Simulation summary

DFT (LDA) gives Pca2_1 ZrO2:(Al,Si) with 6.25% Al and 3.12% Si on the cation sublattice and 1.56% charge-compensating V_O on the O sublattice (zero external stress, single Zr29Al2SiO63 SQS cell, concerted ferroelectric switching by O migration across the cation layers via Pbcm) (remark: the same calculation in r2SCAN+rVV10 missed its lab check; the polar phase is strongly distorted; real films switch at far lower fields) an intrinsic coercive field from the maximum slope of the switching path, forward of 14.9 MV/cm and an E_c,int from the path's maximum slope, backward direction of 30.1 MV/cm.